Ag$_{3}$SbTe$_{4}$ (space group #12), As-for-Te substitution (As$_{Te}$) (next to 4 Ag and 2 Sb), 1 in every 12 substituted / PBEsol / density of states within about 0.4 eV of the Fermi level 0.448 states/eV per atom
Y$_{2}$ScAlO$_{6}$ (010) surface (space group #14), 5.5-Å-thick slab / HSE06 / calculated band gap 4.56 eV
Na$_{3}$MoO$_{3}$F$_{3}$ (space group #146), neutral vacancy on the Na sublattice (V$_{Na}$) (site 2 of 3), 30-atom simulation cell / r2SCAN / mean outward shift of the defect site's first shell of neighbours 0.128 Å / largest shift of a host atom 0.202 Å
WMo$_{5}$N$_{3}$ (space group #156), neutral vacancy on the Mo sublattice (V$_{Mo}$) (site 1 of 5), 36-atom simulation cell / PBEsol / density of states within about 0.4 eV of the Fermi level 0.589 states/eV per atom